Calculated properties

We ran DFT-PBEsol on orthorhombic ZrTi$_{2}$Sb (No. 63) and found that its density is 6.66 g/cm³, its energy above competing phases is -17 meV/atom and its states at Fermi level is 0.83 per eV per atom.
When monoclinic CaBr$_{4}$ (No. 12) is calculated with DFT-r2SCAN, the density is 3.37 g/cm³ and the cohesive energy is 2.84 eV/atom.
When hexagonal TiMoN$_{2}$ (No. 187) is calculated with DFT-HSE06, the density is 7.49 g/cm³.
We ran r2SCAN+U on trigonal Ni$_{3}$AlO$_{6}$ (No. 164) and found that its density is 5.02 g/cm³, its energy above competing phases is 82 meV/atom and its states at Fermi level is 0.19 per eV per atom.
We ran DFT-PBEsol on orthorhombic La$_{5}$Bi$_{4}$Se (No. 71) and found that its density is 7.94 g/cm³, its energy above competing phases is 15 meV/atom and its states at Fermi level is 0.32 per eV per atom.
When orthorhombic Sc$_{3}$Se$_{4}$ (No. 65) is calculated with DFT-r2SCAN, the density is 4.70 g/cm³, the energy above competing phases is -9 meV/atom, the cohesive energy is 5.13 eV/atom and the states at Fermi level is 0.29 per eV per atom.
We ran DFT-PBEsol on Lu3Sc (P63/mmc) and found that its density is 8.92 g/cm³, its energy above competing phases is 8 meV/atom and its states at Fermi level is 1.72 per eV per atom.
When cubic Ba$_{3}$Nb$_{4}$O$_{12}$ (No. 229) is calculated with DFT-HSE06, the density is 6.18 g/cm³ and the energy above competing phases is 25 meV/atom.
We ran r2SCAN+D4 on AgV3O8 (P21/m) and found that its density is 4.40 g/cm³ and its energy above competing phases is -6 meV/atom.
We ran DFT-r2SCAN on ScHf2N3 (C2/m) and found that its density is 10.70 g/cm³, its energy above competing phases is 1 meV/atom, its cohesive energy is 7.23 eV/atom and its states at Fermi level is 0.23 per eV per atom.
When hexagonal CaAu$_{2}$Zn$_{3}$ (No. 191) is calculated with DFT-r2SCAN, the density is 9.52 g/cm³, the energy above competing phases is 5 meV/atom, the cohesive energy is 2.70 eV/atom and the states at Fermi level is 0.36 per eV per atom.
When hexagonal Pd$_{2}$SbTe (No. 187) is calculated with DFT-r2SCAN, the density is 9.02 g/cm³, the energy above competing phases is 6 meV/atom, the cohesive energy is 3.64 eV/atom and the states at Fermi level is 0.49 per eV per atom.